HSE06 hybrid DFT predicts that Ge substituting for Si in U3Si in I4/mcm (12.5% Ge) has a density of states within about 0.4 eV of the Fermi level of 1.118 states/eV per atom.
DFT (PBEsol) predicts that a neutral C-site vacancy (V_C) (site 4 of 5) in Ti3TaWC5 in No. 160 (40-atom supercell) has a density of states within about 0.4 eV of the Fermi level of 0.284 states/eV per atom.
r2SCAN meta-GGA gives CoZnO2 in Pc a density of states within about 0.4 eV of the Fermi level of 0.231 states/eV per atom and a largest spin moment on one atom of 2.372 μB.
HSE12 gives a Co atom occupying a Pd lattice site (Co_Pd) (4-fold site) in YPd3Al2 in No. 194 (1 out of 24) a density of states within about 0.4 eV of the Fermi level of 0.300 states/eV per atom.